Computed values

With r2SCAN+U, we obtain for Rb3PuF7 in Cm a mean Bader effective charge Q$_B$ of Rb of 0.91 e, a mean Bader effective charge Q$_B$ of Pu of 2.76 e and a mean Bader effective charge Q$_B$ of F of -0.79 e.
With DFT-r2SCAN, we obtain for Zr3Pd4 in R-3 a mean Bader effective charge Q$_B$ of Zr of 1.70 e and a mean Bader effective charge Q$_B$ of Pd of -1.27 e.
Calculations on Pt$_5$Mn in No. 12 with DFT-r2SCAN yield a mean Bader effective charge Q$_B$ of Mn of 1.12 e and a mean Bader effective charge Q$_B$ of Pt of -0.22 e.
Calculations on quaternary Heusler CoFeMnGe with DFT-r2SCAN yield a mean Bader effective charge Q$_B$ of Mn of 0.55 e, a mean Bader effective charge Q$_B$ of Fe of -0.15 e, a mean Bader effective charge Q$_B$ of Co of -0.25 e and a mean Bader effective charge Q$_B$ of Ge of -0.15 e.
Calculations on RuFeTi$_4$ in No. 38 with DFT-r2SCAN yield a mean Bader effective charge Q$_B$ of Ti of 0.87 e, a mean Bader effective charge Q$_B$ of Fe of -1.49 e and a mean Bader effective charge Q$_B$ of Ru of -1.98 e.
Calculations on YSeO$_3$F in No. 11 with DFT-r2SCAN yield a mean Bader effective charge Q$_B$ of Y of 2.36 e, a mean Bader effective charge Q$_B$ of Se of 2.11 e, a mean Bader effective charge Q$_B$ of O of -1.22 e and a mean Bader effective charge Q$_B$ of F of -0.82 e.
Calculations on Co$_8$Nb in No. 139 with DFT-r2SCAN yield a mean Bader effective charge Q$_B$ of Nb of 1.10 e and a mean Bader effective charge Q$_B$ of Co of -0.14 e.
With DFT-r2SCAN, we obtain for Y$_6$Ca$_{13}$F$_{43}$ in No. 146 a mean Bader effective charge Q$_B$ of Ca of 1.71 e, a mean Bader effective charge Q$_B$ of Y of 2.32 e and a mean Bader effective charge Q$_B$ of F of -0.84 e.
With DFT-r2SCAN, we obtain for Ga5Al6 in C2/m a mean Bader effective charge Q$_B$ of Ga of -0.65 e and a mean Bader effective charge Q$_B$ of Al of 0.54 e.
Calculations on Ta$_6$Mg$_3$O$_{11}$ in No. 164 with DFT-r2SCAN yield a mean Bader effective charge Q$_B$ of Mg of 1.75 e, a mean Bader effective charge Q$_B$ of Ta of 1.75 e and a mean Bader effective charge Q$_B$ of O of -1.43 e.
Calculations on SnCe$_4$Se$_3$ in No. 139 with r2SCAN+rVV10 yield a mean Bader effective charge Q$_B$ of Ce of 1.52 e, a mean Bader effective charge Q$_B$ of Sn of -1.73 e and a mean Bader effective charge Q$_B$ of Se of -1.45 e.
Calculations on MgH$_4$C$_4$O$_6$ in No. 15 with DFT-r2SCAN yield a mean Bader effective charge Q$_B$ of Mg of 1.78 e, a mean Bader effective charge Q$_B$ of H of 0.37 e, a mean Bader effective charge Q$_B$ of C of 1.14 e and a mean Bader effective charge Q$_B$ of O of -1.30 e.
With DFT-r2SCAN, we obtain for SnNi$_5$As in No. 123 a mean Bader effective charge Q$_B$ of Ni of -0.05 e, a mean Bader effective charge Q$_B$ of Sn of 0.52 e and a mean Bader effective charge Q$_B$ of As of -0.26 e.
With DFT-r2SCAN, we obtain for Ga$_{10}$Hf$_{11}$ in No. 139 a mean Bader effective charge Q$_B$ of Hf of 1.24 e and a mean Bader effective charge Q$_B$ of Ga of -1.37 e.
Calculations on C6H7IN2S in P-1 with r2SCAN+rVV10 yield a mean Bader effective charge Q$_B$ of C of 0.23 e, a mean Bader effective charge Q$_B$ of H of 0.28 e, a mean Bader effective charge Q$_B$ of N of -1.33 e, a mean Bader effective charge Q$_B$ of S of 0.00 e and a mean Bader effective charge Q$_B$ of I of -0.69 e.
With DFT-r2SCAN, we obtain for Cu5SnGe in P4/mmm a mean Bader effective charge Q$_B$ of Cu of 0.00 e, a mean Bader effective charge Q$_B$ of Sn of 0.15 e and a mean Bader effective charge Q$_B$ of Ge of -0.16 e.
Calculations on YNa$_2$IO$_6$ in No. 14 with DFT-r2SCAN yield a mean Bader effective charge Q$_B$ of Na of 0.89 e, a mean Bader effective charge Q$_B$ of Y of 2.29 e, a mean Bader effective charge Q$_B$ of I of 3.73 e and a mean Bader effective charge Q$_B$ of O of -1.30 e.
With r2SCAN+rVV10, we obtain for Ac$_2$NI$_3$ in No. 12 a mean Bader effective charge Q$_B$ of Ac of 1.99 e, a mean Bader effective charge Q$_B$ of N of -1.88 e and a mean Bader effective charge Q$_B$ of I of -0.70 e.
With DFT-r2SCAN, we obtain for Y5Ir4Si10 in P4/mbm a mean Bader effective charge Q$_B$ of Y of 1.71 e, a mean Bader effective charge Q$_B$ of Ir of -2.08 e and a mean Bader effective charge Q$_B$ of Si of -0.02 e.
Calculations on LiCl$_2$ in No. 2 with r2SCAN+rVV10 yield a mean Bader effective charge Q$_B$ of Li of 0.91 e and a mean Bader effective charge Q$_B$ of Cl of -0.45 e.
Calculations on AuMg$_2$SrSi in No. 107 with DFT-r2SCAN yield a mean Bader effective charge Q$_B$ of Sr of 1.39 e, a mean Bader effective charge Q$_B$ of Mg of 1.48 e, a mean Bader effective charge Q$_B$ of Au of -2.28 e and a mean Bader effective charge Q$_B$ of Si of -2.07 e.
Calculations on C$_{12}$H$_{14}$N$_2$S$_6$ in No. 2 with r2SCAN+rVV10 yield a mean Bader effective charge Q$_B$ of C of 0.03 e, a mean Bader effective charge Q$_B$ of H of 0.03 e, a mean Bader effective charge Q$_B$ of N of -1.29 e and a mean Bader effective charge Q$_B$ of S of 0.29 e.
Calculations on Sn$_9$Au$_4$Ca$_{11}$ in No. 65 with DFT-r2SCAN yield a mean Bader effective charge Q$_B$ of Ca of 1.35 e, a mean Bader effective charge Q$_B$ of Au of -1.39 e and a mean Bader effective charge Q$_B$ of Sn of -1.04 e.
With DFT-r2SCAN, we obtain for Al$_5$Ag$_4$CuSr$_2$ in No. 38 a mean Bader effective charge Q$_B$ of Sr of 1.40 e, a mean Bader effective charge Q$_B$ of Cu of -1.11 e, a mean Bader effective charge Q$_B$ of Ag of -1.39 e and a mean Bader effective charge Q$_B$ of Al of 0.77 e.
Calculations on Zn$_2$Ag$_3$La$_4$ in No. 164 with DFT-r2SCAN yield a mean Bader effective charge Q$_B$ of La of 1.17 e, a mean Bader effective charge Q$_B$ of Ag of -0.94 e and a mean Bader effective charge Q$_B$ of Zn of -0.93 e.
Calculations on Y6P5 in C2/m with DFT-r2SCAN yield a mean Bader effective charge Q$_B$ of Y of 1.70 e and a mean Bader effective charge Q$_B$ of P of -1.97 e.
Calculations on SrThB$_2$O$_6$ in No. 148 with DFT-r2SCAN yield a mean Bader effective charge Q$_B$ of Sr of 1.69 e, a mean Bader effective charge Q$_B$ of Th of 2.87 e, a mean Bader effective charge Q$_B$ of B of 2.41 e and a mean Bader effective charge Q$_B$ of O of -1.56 e.
Calculations on Y4GaS3 in I4/mmm with DFT-r2SCAN yield a mean Bader effective charge Q$_B$ of Y of 1.73 e, a mean Bader effective charge Q$_B$ of Ga of -2.03 e and a mean Bader effective charge Q$_B$ of S of -1.63 e.
With DFT-r2SCAN, we obtain for Cr$_8$Ta$_3$Ti in No. 156 a mean Bader effective charge Q$_B$ of Ti of 1.35 e, a mean Bader effective charge Q$_B$ of Ta of 0.66 e and a mean Bader effective charge Q$_B$ of Cr of -0.42 e.
With DFT-r2SCAN, we obtain for Hf2TaAlB8 in P6/mmm a mean Bader effective charge Q$_B$ of Hf of 1.64 e, a mean Bader effective charge Q$_B$ of Ta of 1.55 e, a mean Bader effective charge Q$_B$ of Al of 2.35 e and a mean Bader effective charge Q$_B$ of B of -0.90 e.
Calculations on Zn$_{16}$MnSc$_2$ in No. 160 with DFT-r2SCAN yield a mean Bader effective charge Q$_B$ of Sc of 1.53 e, a mean Bader effective charge Q$_B$ of Mn of 0.38 e and a mean Bader effective charge Q$_B$ of Zn of -0.21 e.
With DFT-r2SCAN, we obtain for Fe3IrPt4 in Pmma a mean Bader effective charge Q$_B$ of Fe of 0.82 e, a mean Bader effective charge Q$_B$ of Ir of -0.19 e and a mean Bader effective charge Q$_B$ of Pt of -0.57 e.